HISS+SOC predicts that MoN3Y(001) (space group C2/c, monoclinic) (8.6 Å film) has an ionization potential of 6.65 eV. DFT (PBEsol) gives CoLa2Si(11-20) (space group R3m, rhombohedral) (8.1 Å film) an ionization potential of 2.56 eV. r²SCAN+D4 predicts that CdRb2S4Zn2(010) (space group C2/m, monoclinic) (5.8 Å film) has an ionization potential of 3.80 eV. hybrid DFT (HSE06) gives the (100) surface of Sc2InN3 (space group Pmmn) (9.6 Å film) an ionization potential of 4.41 eV. DFT (r2SCAN) gives the (11-20) surface of CsRbPtC2 (space group P3m1) (8.2 Å film) an ionization potential of 2.20 eV. DFT (PBEsol) predicts that Al4AsP2Sb(11-20) (space group P3m1, trigonal) (4.0 Å film) has an ionization potential of 5.65 eV. DFT (PBEsol) predicts that the (010) surface of Cd3Hg2Se2Te3 (space group Cm) (6.7 Å film) has an ionization potential of 5.25 eV. HISS gives BiGaO3(010) (space group Pmc21, orthorhombic) (5.9 Å film) an ionization potential of 6.20 eV. rVV10 gives a freestanding sheet of BiInS (space group C2/m, monoclinic) (3 layers) an ionization potential of 4.82 eV. DFT (PBEsol) predicts that CdHg4Se4Te(100) (space group I-4m2, tetragonal) (4.4 Å film) has an ionization potential of 5.15 eV. hybrid DFT (HSE06) predicts that Cl2KTl(110) (space group Fm-3m, cubic) (8.0 Å film) has an ionization potential of 6.34 eV. vdW-DF3-opt1 gives AgBi3Br2O4(110) (space group Amm2, orthorhombic) (7.8 Å film) an ionization potential of 5.32 eV. r²SCAN+rVV10 predicts that F6RaSr2(100) (space group I4/mmm, tetragonal) (4.2 Å film) has an ionization potential of 7.14 eV. DFT (r2SCAN) gives AuCsSe3(100) (space group C2/c, monoclinic) (9.1 Å film) an ionization potential of 4.87 eV. r²SCAN+D3(BJ) predicts that Bi2FInO4(010) (space group C2/m, monoclinic) (3.4 Å film) has an ionization potential of 6.63 eV. DFT (LDA) gives the (110) surface of Pb2SSe (space group I41/amd) (8.5 Å film) an ionization potential of 4.85 eV. N12 predicts that Al2BaTe4(101) (space group P4/nbm, tetragonal) (10.5 Å film) (remark: doubtful: the cells may differ in a second way, such as a distortion that only some of them made, so their differences needn't come from the stated change) has an ionization potential of 4.92 eV. DFT (PBEsol) gives Bi2MgSn(110) (space group I-42d, tetragonal) (14.2 Å film) an ionization potential of 4.43 eV. DFT (LDA) gives a freestanding sheet of Pb8S4SeTe3 (remark: doubtful) an ionization potential of 4.60 eV. DFT (LDA) gives the (001) surface of VSnS4 (space group P21/c) (6.2 Å film) an ionization potential of 4.85 eV. hybrid DFT (HSE06) predicts that Cd3Hg2S4Se(100) (space group I-4m2, tetragonal) (8.3 Å film) has an ionization potential of 6.10 eV. DFT (r2SCAN) gives a sheet of InSbSSe2 (remark: doubtful) an ionization potential of 5.51 eV. DFT (PBEsol) gives the (101) surface of HfGeO4 (space group I41/a) (8.8 Å film) an ionization potential of 6.25 eV. vdW-DF2 gives Cd5Se2Te3(100) (space group Imm2, orthorhombic) (9.0 Å film) an ionization potential of 5.70 eV. optPBE-vdW predicts that the (001) surface of alpha-TeVO4 (space group P21/c) (12.1 Å film) has an ionization potential of 4.85 eV. HISS+SOC predicts that the (11-20) surface of Pb3CdS2Se2 (space group R-3m) (4.2 Å film) has an ionization potential of 5.75 eV. DFT (PBEsol) gives a (001) slab of Tl2CO3 (thallium carbonate) (space group C2/m, monoclinic) (19.2 Å film) an ionization potential of 5.60 eV. vdW-DF-cx predicts that N2Se2Sr5(100) (space group C2/m, monoclinic) (11.5 Å film) has an ionization potential of 2.75 eV. DFT (r2SCAN) gives a (110) slab of CsBH4 (cesium borohydride) (space group F-43m, cubic) (12.8 Å film) an ionization potential of 6.46 eV. r²SCAN+D3(BJ)-ATM predicts that AgKSe(100) (space group P4/nmm, tetragonal) (8.9 Å film) has an ionization potential of 3.52 eV. mBEEF gives a sheet of WMo2S6 (space group Cm) (1 layer) an ionization potential of 6.26 eV. hybrid DFT (HSE06) gives Cd2I7Tl3(010) (space group Pbam, orthorhombic) (22.1 Å film) an ionization potential of 6.09 eV.